First-principles data

β-phase Ga₂O₃ (C2/m) at a doping level of 3.2×10²¹ cm⁻³ (Ti substituting for 8.33% of the Ga atoms), dopants: neutral and periodic, site neighbors: 6 O, lattice: undoped r2SCAN, SOC: off | TASK on r2SCAN geometries (remark: not checked against measurements) | calculated mean energy of the majority-spin Ti d level in the gap (above the valence band edge): 3.88 eV | calculated bottom of the majority-spin Ti d level in the gap (above the valence band edge): 3.80 eV | calculated top of the majority-spin Ti d level in the gap (above the valence band edge): 3.95 eV | filling of the majority-spin Ti d level in the gap: 100 % | share on Ti of the majority-spin Ti d level in the gap: 89 %